{"compound": "tetragonal Sn(100)/CsCl-type PrHg(110), fit 2", "method": "r²SCAN+rVV10", "work per unit area to separate the interface into two free surfaces [J/m2]": 1.70, "d_min (film–substrate) [angstrom]": 2.93, "contact potential difference [eV]": 0.654}